Computed values

orthorhombic Sc3RuZn2 (space group Cmmm, no. 65) / r²SCAN / states at the Fermi level per eV per atom of its element (Sc 3d) 0.52 / states at the Fermi level per eV per atom of its element (Ru 4d) 0.23 / states at the Fermi level per eV per atom of its element (Zn 3d) 0.011
monoclinic Cm(NO3)(OH)2 (space group P2_1, no. 4) / r²SCAN+rVV10 / energy above hull 0.0 meV/atom / cohesive energy 4.69 eV/atom / density 6.28 g/cm³ / net moment 0.00 μB per formula unit / formation energy with spin-orbit coupling -1.589 eV/atom
orthorhombic Ca2IrPtZn (space group Imm2, no. 44) / r²SCAN / nearest neighbours (Ir–Zn) 2.53 Å / nearest neighbours (Pt–Zn) 2.62 Å / nearest neighbours (Ca–Ir) 3.00 Å
orthorhombic IrF4 (space group Fdd2, no. 43) / r²SCAN shifted to the HSE06 gap / refractive index at 589 nm (along a) 3.08 / refractive index at 589 nm (along b) 2.23 / refractive index at 589 nm (along c) 2.19
Ba2AgZn3Ge4 (space group P-4m2) / r²SCAN / absorption of a small sphere in water (400 to 700 nm) 15 μm²/μm³ / absorption of a small sphere in water (700 to 1350 nm) 8.4 μm²/μm³
orthorhombic CsNaFeO3 (space group Cmcm, no. 63) / r²SCAN+U / hole mass (along c) 2.6 m_e / hole mass (along b) 12 m_e / hole mass (along a) 41 m_e
hexagonal ScNb3S6 (space group P6_322, no. 182) / r²SCAN shifted to the HSE06 gap / refractive index at long wavelengths 3.50 / electronic permittivity 12.3 / refractive index at 589 nm 4.60 / birefringence at long wavelengths 0.495 / birefringence at 589 nm 1.424 / onset of direct absorption at 1 per μm 1.38 eV
tetragonal Ni2Rh9Ir (space group P4/mmm, no. 123), iridium-193 Mössbauer spectra / r²SCAN / isomer shift against Ir metal (Ir) 0.75 mm/s
orthorhombic Zn2SiO5 (space group Imm2, no. 44) / r²SCAN / electrons per atom (filled shells, Zn 3d) 9.9 / band centre from the valence band top (filled shells, Zn 3d) -4.87 eV / electrons per atom (filled shells, Si 3p) 0.9 / band centre from the valence band top (filled shells, Si 3p) -5.28 eV / electrons per atom (filled shells, O 2p) 5.0 / band centre from the valence band top (filled shells, O 2p) -3.85 eV
K4P2Se6·4H2O (space group Cmce) / r²SCAN / bulk modulus 20 GPa
monoclinic MgFeGe2O6 (space group C2/c, no. 15) / r²SCAN+U / field gradient Vzz (Ge) -10.9 ×10²¹ V/m² / field gradient's asymmetry (Ge) 0.46 / quadrupole coupling size (Ge) 51.8 MHz / highest NQR line (Ge) 8.49 MHz
trigonal Ca2MnO3 (space group P-3m1, no. 164) / r²SCAN+U / volume 13 Å³ per atom